Computed values

## SiH(CH3)3* → Si(CH3)3* + H* on Ru(0001) with 1.3 hfac ligands per nm² preadsorbed, 1.59 nm² cell, hfac: hexafluoroacetylacetonate
harmonic transition-state theory on optB88-vdW//rev-vdW-DF2 results
remark: the same calculation in rev-vdW-DF2 missed its lab check on clean surfaces' barriers; an adsorbed state may be short-lived; it may split as it lands; no saddle was found on the path; may be too fast, as any rise to the separated fragments isn't counted
log10 of the forward rate constant in s⁻¹ (200 °C): 12.9
log10 of the forward rate constant in s⁻¹ (300 °C): 13.0
log10 of the forward rate constant in s⁻¹ (400 °C): 13.1

## the reaction CH3CH2CH2* → CH3CH2CH* + H* on Ir(100)
harmonic transition-state theory on RPBE//rev-vdW-DF2 results
log10 of the forward rate constant in s⁻¹ (200 °C): 11.7
log10 of the forward rate constant in s⁻¹ (300 °C): 12.0
log10 of the forward rate constant in s⁻¹ (400 °C): 12.1
log10 of the backward rate constant in s⁻¹ (300 °C, per site at unit coverages): 7.9

## surface reaction H2O2_ads → OOH_ads + H_ads on Rh(111) with 3.0 × 10¹⁴ cm⁻² of preadsorbed CH2CHCH2, 1.01 nm² cell
harmonic transition-state theory on rev-vdW-DF2 results
remark: this method missed its lab check on clean surfaces' barriers; may be too fast, as any rise to the separated fragments isn't counted; a reactant or product has no intact minimum
log10 of the forward rate constant in s⁻¹ (200 °C): 9.5
log10 of the forward rate constant in s⁻¹ (300 °C): 10.1
log10 of the forward rate constant in s⁻¹ (400 °C): 10.5

## reaction Mo(PhEt)2* → Mo(PhEt)* + PhEt* on Mo(110) precovered with 4.6 H per nm², 1.75 nm² cell, PhEt: ethylbenzene
harmonic transition-state theory on rev-vdW-DF2 results
remark: this method missed its lab check on clean surfaces' barriers; the path may rise further; only an estimate, as no saddle converged; may be too fast, as any rise to the separated fragments isn't counted
log10 of the forward rate constant in s⁻¹ (200 °C): -0.8
log10 of the forward rate constant in s⁻¹ (300 °C): 1.4
log10 of the forward rate constant in s⁻¹ (400 °C): 3.0